{"formula": "otherwise hydrogen-covered (000-1) face of 4H-SiC with bilayer steps", "case": "reaction CH3* + H* → CH4(g) (recombinative desorption) at two neighbouring atoms of a step's edge (Si-CH3 and Si-H), 2.62 nm² cell", "xc": "transition-state theory on ωB97M-V//r²SCAN+rVV10", "remark": "r2SCAN+rVV10 missed its lab check on barriers; a spin crossing wasn't calculated; a state with two lone dangling bonds may have a lower, spin-polarized form", "base-10 logarithm of the barrier-crossing rate constant in s⁻¹ at 1100 °C": -0.2, "base-10 logarithm of the barrier-crossing rate constant in s⁻¹ at 1350 °C": 1.9, "base-10 logarithm of the barrier-crossing rate constant in s⁻¹ at 1600 °C": 3.5}
{"formula": "amorphous SiO2 with an OH coverage of 4.1 nm⁻²", "case": "etch step (*O)2SiF(OH) + HF(g) + NH3(g) → (*O)SiF2(OH) + *OH + NH3(g) (HF breaking the Si-O back bond, with NH3 as the proton's relay), at a site where one Si atom starts bonded to F at 1.59, O at 1.59, O at 1.61, O at 1.63 Å, 1.45 nm² cell", "xc": "transition-state theory on rev-vdW-DF2//r²SCAN+rVV10", "remark": "r2SCAN+rVV10 missed its lab check on barriers; one patch of a glass that a learned potential made; one site of one small amorphous model; the products lie above the transition state; the reference surface relaxed to a lower form; the surface is metastable, as it has a lower form", "log10 of the kinetic constant in s⁻¹ for the adsorbed molecule passing over the barrier at 25 °C": 2.5, "log10 of the kinetic constant in s⁻¹ for the adsorbed molecule passing over the barrier at 250 °C": 6.7, "log10 of the kinetic constant in s⁻¹ for the adsorbed molecule passing over the barrier at 600 °C": 9.0}
{"formula": "otherwise passivated Si(001)-(2×1):Cl surface", "case": "reaction SiH3Cl(g) → SiH2Cl* + H* (dissociative adsorption) at the two atoms of one dimer (bare Si and bare Si), 2.36 nm² cell", "xc": "transition-state theory on HSE06-D3(BJ)//r²SCAN+rVV10 with a ωB97M-V cluster correction", "remark": "r2SCAN+rVV10 missed its lab check on barriers", "base-10 log of the elementary-step rate constant, in s⁻¹, from the adsorbed initial state at 800 °C": 11.3, "base-10 log of the elementary-step rate constant, in s⁻¹, from the adsorbed initial state at 1000 °C": 11.5}
{"formula": "H-terminated Si(001)-(2×1)", "case": "reaction Si2H6(g) + H* → Si2H5* + H2(g) (exchange with a surface group; the molecule's Si atom gives one of its own H atoms to the leaving group, and takes the surface's) at a surface Ge atom next to Si, 2.36 nm² cell", "xc": "transition-state theory on ωB97M-V//r²SCAN+rVV10 with a CCSD(T) cluster correction", "remark": "not checked against measurements", "log10[k(800 °C)/s⁻¹], starting from the adsorbed state": 3.0, "log10[k(1000 °C)/s⁻¹], starting from the adsorbed state": 4.7}
{"formula": "bare Ru(0001)", "case": "reaction W(CO)6 → W(CO)5* + CO* (dissociative adsorption), 1.01 nm² cell", "xc": "transition-state theory on RPBE//r²SCAN+rVV10", "remark": "r2SCAN+rVV10 missed its lab check on barriers; a lower path may exist", "log10 of the rate coefficient in s⁻¹ for the barrier crossing out of an intermediate at 100 °C": 9.0, "log10 of the rate coefficient in s⁻¹ for the barrier crossing out of an intermediate at 200 °C": 9.8, "log10 of the rate coefficient in s⁻¹ for the barrier crossing out of an intermediate at 300 °C": 10.3, "log10 of the rate coefficient in s⁻¹ for the barrier crossing out of an intermediate at 400 °C": 10.6}
{"formula": "amorphous InGaZnO4 with 6.9 OH/nm²", "case": "reaction O-Ti(NMe2)3* + H2O → O-Ti(NMe2)2(OH)* + HNMe2 (co-reactant's ligand exchange; following O-H* + Ti(NMe2)4 → O-Ti(NMe2)3* + HNMe2; the grafted Ti is bonded to two O of the surface), 1.16 nm² cell", "xc": "transition-state theory on RPBE//r²SCAN+rVV10", "remark": "r2SCAN+rVV10 missed its lab check on barriers; a higher saddle may lie on the way; one patch of a glass that a learned potential made; the products lie above the transition state", "log10[k(400 °C)/s⁻¹], starting from the adsorbed state": 6.5}
{"formula": "clean Si(001)-(2×1) surface, εxx = εyy = +1.5%", "case": "reaction As (second layer) + Si (top layer) → As (top layer) + Si (second layer) (direct exchange between the top two layers; the two bonded atoms swap places directly, with no adatom or vacancy to help), 2.44 nm² cell", "xc": "transition-state theory on RPBE//r²SCAN+rVV10", "remark": "not checked against measurements; a bare dimer is flat rather than buckled in some state; its electronic state is in doubt; on this stretched face a flat dimer may be lower", "base-10 logarithm of the barrier-crossing rate constant in s⁻¹ at 400 °C": 3.9, "base-10 logarithm of the barrier-crossing rate constant in s⁻¹ at 600 °C": 5.9, "base-10 logarithm of the barrier-crossing rate constant in s⁻¹ at 800 °C": 7.2, "base-10 logarithm of the barrier-crossing rate constant in s⁻¹ at 1000 °C": 8.0}
{"formula": "otherwise clean GaN(10-10), with one In atom in the nearest like top site that isn't bonded to the site", "case": "reaction H* + H* → H2(g) (recombinative desorption) at two bonded surface atoms (Ga-H and N-H), 1.32 nm² cell", "xc": "transition-state theory on rev-vdW-DF2//r²SCAN+rVV10", "remark": "r2SCAN+rVV10 missed its lab check on barriers", "base-10 logarithm of the barrier-crossing rate constant in s⁻¹ at 700 °C": 1.7, "base-10 logarithm of the barrier-crossing rate constant in s⁻¹ at 900 °C": 3.7, "base-10 logarithm of the barrier-crossing rate constant in s⁻¹ at 1100 °C": 5.2}